At the PBEsol level, Ni₂Pt₄TiZr₅ [No. 6] shows an atomic volume of 17 Å³ per atom.

At the PBEsol level, LaSr₂O₃ [No. 12] shows an atomic volume of 17 Å³ per atom.

According to PBEsol, CoFeTaTi [No. 216] has an atomic volume of 13 Å³ per atom.

At the r²SCAN level, In₂YN₃ [No. 71] shows an atomic volume of 13 Å³ per atom.

According to r²SCAN, Ti₈Si₂C₃N [No. 8] has an atomic volume of 13 Å³ per atom.

According to WC, AgPdSr [No. 74] has an atomic volume of 21 Å³ per atom.

According to PBEsol, SnLa₂O [No. 129] has an atomic volume of 26 Å³ per atom.

According to PBEsol, LaSnSe [I4/mmm] has an atomic volume of 27 Å³ per atom.

According to PBEsol, Mn2AlSi [P4/mmm] has an atomic volume of 12 Å³ per atom.

According to SevenNet-0 (machine-learned potential), SnHfGe₂O₈ [No. 65] has an atomic volume of 11 Å³ per atom.

According to HSE06, YScPt2Ag2 [Pm] has an atomic volume of 19 Å³ per atom.

According to PBEsol, Cd₂NaCsSb₂ [No. 164] has an atomic volume of 31 Å³ per atom.